## C vacancy (V_C) near the SiO2/4H-SiC(11-20) interface, depth 0.8 Å on the 4H-SiC side of interface 2, 1O+3Si coordination
r²SCAN results
remark: one site in one model; shallow levels aren't counted; the defect moves or rebonds away from this site; includes a wider rearrangement of the stack
stable charge state for EF at the 4H-SiC conduction band minimum: 0.00 e